Computed values

Calculations on NbLi8O6(001) surface [#2] with r²SCAN yield an ionization potential of 3.27 eV.
Calculations on antifluorite dilithium selenide(111) surface [#225] with r2SCAN+rVV10 yield an ionization potential of 4.74 eV.
With r²SCAN, we obtain for CaAl2Si2-type Mg2BaAs2(10-11) surface an ionization potential of 3.81 eV.
With r²SCAN, we obtain for ordered Mg0.75Cd0.25Se(010) surface [#31] an ionization potential of 6.44 eV.
With r2SCAN+rVV10, we obtain for AlMg2CuSe4(110) surface [#31] an ionization potential of 5.39 eV.
With r²SCAN, we obtain for MgSr3Ge2O8(310) surface [#15] an ionization potential of 6.10 eV.
Calculations on RbGe3As3(001) surface [#62] with r²SCAN yield an ionization potential of 3.00 eV.
Calculations on GaInAsP(11-20) surface [#160] with r²SCAN yield an ionization potential of 5.29 eV.
With r²SCAN, we obtain for scheelite-type zirconium orthogermanate(001) surface an ionization potential of 7.82 eV.
Calculations on the (0001) surface of AlSiSe3 [P-31m] with r²SCAN yield an ionization potential of 6.21 eV.
With r2SCAN+rVV10, we obtain for ordered CdTe0.5S0.5(11-20) surface [#156] an ionization potential of 5.53 eV.
Calculations on the (100) surface of MgCd2Se3 [Cmc21] with r²SCAN yield an ionization potential of 6.35 eV.